At the HSE level, an Oᵢ center in corundum (aluminium oxide) (charge +1, spin 1/2, about C1 symmetry, nucleus: O with 4 Al at 1.88 to 1.94 Å, 2.3 Å from the atom with the most spin) shows a p contribution to the site's PAW-sphere spin magnetisation of 0.030 electrons.
According to HSE, a Ge_Ba center in tetragonal barium titanium oxide (P4mm, No. 99) (remark: the perfect host is probably unstable at 0 K; a further charge may be stable) has a most positive stable charge of 2 e and a lowest charge state that is stable of 0.00 e.
According to HSE06-D3(BJ)//r2SCAN+rVV10, the reaction N-H* + HfCp(NMe2)3 → N-Hf(C5H5)(NMe2)2* + HNMe2 (HfCp(NMe2)3 = (cyclopentadienyl)tris(dimethylamido)hafnium) at a full inhibitor layer of CF3COOH (bound by CF3COOH + NH2* → C2O2F3* + NH3; 3.4 per nm²) on amorphous Si₃N₄ surface with 4.3 NH₂ nm⁻² and 4.3 NH nm⁻² (lateral cell area: 1.16 nm²) (remark: not checked against measurements; from a constrained structure, not a true saddle; its edge-sharing tetrahedra may be unusually reactive; one patch of a glass that a learned potential made; the slab has a lower form) has a ΔE‡ relative to the separated reactants of 2.31 eV, a surface reaction barrier starting from the adsorbed state of 2.90 eV and a transition-state energy difference between the inhibited and uninhibited surfaces (inhibited − uninhibited, each at its best site) of 2.90 eV.
At the ωB97M-V//r2SCAN+rVV10 level, SiMe3(NMe2) adsorbed on bare Ge(100), with buckled dimers (p(2×2)) (coverage 0.78 per nm², intact) (remark: the same calculation in r2SCAN+rVV10 missed its lab check) shows an E_ads (negative for stable adsorption) of -1.62 eV.
At the r²SCAN level, an O atom (bonded to 2 In and 1 Zn; to 3 In and 1 Zn without the defect; 1.63 Å from the defect) at interstitial H (charge +1; as a hydroxyl; nearest metals Zn at 2.3 Å, In at 2.6 Å, In at 2.7 Å, In at 2.8 Å and In at 2.9 Å) in amorphous In-Ga-Zn oxide (In:Ga:Zn = 5:1:3) (remark: such values missed their lab check; a learned potential made the glass; the sign means little, as η is near 1) shows a C_Q (e²qQ/h) of ¹⁷O of 3.26 MHz and a quadrupolar asymmetry parameter η_Q of 0.90.
According to LAK on r2SCAN geometries, an In atom (bonded to 5 O; to 6 O without the defect; 2.48 Å from the defect) at an O vacancy (charge +2; the missing O was bonded to 2 In and 1 Ga; nearest metals In at 2.5 Å, In at 2.6 Å, Ga at 2.6 Å, Ga at 3.2 Å and Zn at 3.2 Å) in amorphous InGaZnO4 (cooled at 3 K/ps) (remark: such values missed their lab check, which had only other elements; a learned potential made the glass) has an indium-115 quadrupolar coupling C_Q of -252 MHz.
At the HSE06 on r2SCAN geometries level, an O atom (bonded to 2 In and 2 Ga; 2.45 Å from the defect) at an O vacancy holding one H (charge -1; as H on metal; the missing O was bonded to 3 In and 1 Ga; nearest metals In at 1.6 Å, In at 1.7 Å, In at 2.5 Å, In at 3.3 Å and In at 3.4 Å) in amorphous In-Ga-Zn-O (In:Ga:Zn = 4:1:1) (remark: such values missed their lab check; a learned potential made the glass; it may ionize in a larger cell; metals trap two of the electrons, and in HSE06 such forms are almost never as stable as charge +1) shows a C_Q (e²qQ/h) of ¹⁷O of -2.30 MHz.
At the r²SCAN level, a Nᵢ center in tetragonal LaSi₂ (lanthanum disilicide) (I4₁/amd, No. 141) (remark: another form has nearly the same energy) shows an Ω_rel (supercell size: 216 sites) of 11.4 Å³, a shortest defect–Si distance of 1.74 Å and a Bader charge of the N defect atom of -1.92 e.